DFT results

compound  space group  theory  result
Pd8Ga2Sn  C2/m  r2SCAN  avg. Bader charge (Pd) -0.27 e; avg. Bader charge (Ga) 0.69 e; avg. Bader charge (Sn) 0.80 e
Y2Fe3Al  P63/mmc  r2SCAN  avg. Bader charge (Y) 1.40 e; avg. Bader charge (Fe) -0.88 e; avg. Bader charge (Al) -0.15 e
Sc2HfGa  P4/mmm  r2SCAN  avg. Bader charge (Sc) 1.27 e; avg. Bader charge (Hf) -1.03 e; avg. Bader charge (Ga) -1.50 e
C12H14N2O2S4  P21/c  r2SCAN+rVV10  avg. Bader charge (C) 0.28 e; avg. Bader charge (H) 0.03 e; avg. Bader charge (O) -1.19 e; avg. Bader charge (N) -1.28 e; avg. Bader charge (S) 0.30 e
CaCuP2  Fmm2  r2SCAN  avg. Bader charge (Ca) 1.43 e; avg. Bader charge (Cu) 0.24 e; avg. Bader charge (P) -0.83 e
Ba3SrCa12  P4/mmm  r2SCAN  avg. Bader charge (Ba) 0.63 e; avg. Bader charge (Sr) 0.89 e; avg. Bader charge (Ca) -0.23 e
MgIn2F8  C2/m  r2SCAN  avg. Bader charge (Mg) 1.80 e; avg. Bader charge (In) 2.24 e; avg. Bader charge (F) -0.78 e
Rb3TlAt4  I4/mmm  r2SCAN+rVV10  avg. Bader charge (Rb) 0.80 e; avg. Bader charge (Tl) 0.55 e; avg. Bader charge (At) -0.74 e
V3Ni4Pt  I4/mmm  r2SCAN  avg. Bader charge (V) 0.98 e; avg. Bader charge (Ni) -0.46 e; avg. Bader charge (Pt) -1.09 e
Li4Re3O8  R-3m  r2SCAN  avg. Bader charge (Li) 0.90 e; avg. Bader charge (Re) 2.04 e; avg. Bader charge (O) -1.21 e
V6O5F19  P1  r2SCAN+U+rVV10  avg. Bader charge (V) 2.48 e; avg. Bader charge (O) -0.76 e; avg. Bader charge (F) -0.58 e
La5Rh2O12  C2/m  r2SCAN  avg. Bader charge (La) 2.16 e; avg. Bader charge (Rh) 1.70 e; avg. Bader charge (O) -1.18 e
antiperovskite Co3SnC  Pm-3m  r2SCAN  avg. Bader charge (Co) 0.24 e; avg. Bader charge (Sn) 0.49 e; avg. Bader charge (C) -1.20 e
Hf4Ti2C3Sb3  C2/c  r2SCAN  avg. Bader charge (Hf) 1.70 e; avg. Bader charge (Ti) 1.50 e; avg. Bader charge (C) -2.22 e; avg. Bader charge (Sb) -1.04 e
LaAu2InGa  P4/nmm  r2SCAN  avg. Bader charge (La) 1.62 e; avg. Bader charge (Au) -1.13 e; avg. Bader charge (In) 0.34 e; avg. Bader charge (Ga) 0.30 e
Ra2SrPuO6  P21/c  r2SCAN+U  avg. Bader charge (Ra) 1.62 e; avg. Bader charge (Sr) 1.59 e; avg. Bader charge (Pu) 2.63 e; avg. Bader charge (O) -1.25 e